Computed values

PBE predicts that TiTaC$_2$ (P4/mmm, tetragonal) has a length of lattice vector a of 3.125 Å, a unit-cell parameter c of 4.402 Å, a density of 9.768 g/cm^3 and a mean nearest-neighbour (NN) spacing of 2.201 Å.
r²SCAN+rVV10 gives Al2B4N5P (Cm) (at 0.5 GPa) a length of lattice vector a of 14.53 Å, a unit-cell parameter b of 2.574 Å, a unit-cell parameter c of 8.250 Å, a density of 2.322 g/cm^3, a mean nearest-neighbour (NN) spacing of 1.544 Å and a smallest first-neighbour distance of aluminum of 1.741 Å.
PBE+U gives SrMn3V4O12 (C2/m) a length of lattice vector a of 10.66 Å, a unit-cell parameter b of 7.606 Å, a unit-cell parameter c of 7.463 Å and a lattice angle β of the conventional cell of 134.1 °.
rev-vdW-DF2 gives AlB$_5$N$_6$ (Amm2, orthorhombic) (at a pressure of 1.5 GPa) a length of lattice vector a of 6.367 Å, a unit-cell parameter b of 2.588 Å, a unit-cell parameter c of 13.75 Å, a density of 2.420 g/cm^3, a mean nearest-neighbour (NN) spacing of 1.474 Å and a smallest first-neighbour distance of nitrogen of 1.376 Å.
PBE predicts that HfTiZr2O8 (P-42m) (-1.5% uniaxial strain along [001]) has a length of lattice vector a of 5.123 Å, a unit-cell parameter c of 5.012 Å, a density of 6.775 g/cm^3, a mean nearest-neighbour (NN) spacing of 1.994 Å, a smallest first-neighbour distance of oxygen of 1.868 Å and a d$_{max}$ from O to its first coordination shell of 2.126 Å.
PBEsol predicts that Al$_2$SnO$_5$ (Cmcm, orthorhombic) ((001) plane strained biaxially by +0.8%) has a length of lattice vector a of 3.682 Å, a unit-cell parameter b of 9.700 Å, a unit-cell parameter c of 9.988 Å, a density of 4.705 g/cm^3, a mean nearest-neighbour (NN) spacing of 1.898 Å and a smallest first-neighbour distance of tin of 1.977 Å.
PBE gives GeScSbTe$_4$ (I$\bar{4}$m2, tetragonal) (uniaxially strained by +1.5% along [001]) a length of lattice vector a of 6.019 Å, a unit-cell parameter c of 12.20 Å, a density of 5.632 g/cm^3, a mean nearest-neighbour (NN) spacing of 2.985 Å, a smallest first-neighbour distance of tellurium of 2.951 Å and a d$_{max}$ from Te to its first coordination shell of 3.086 Å.
r2SCAN gives In$_3$GaTe$_3$Se (Immm, orthorhombic) a length of lattice vector a of 6.072 Å, a unit-cell parameter b of 6.126 Å, a unit-cell parameter c of 12.02 Å, a density of 6.507 g/cm^3, a mean nearest-neighbour (NN) spacing of 2.947 Å and a smallest first-neighbour distance of tellurium of 2.969 Å.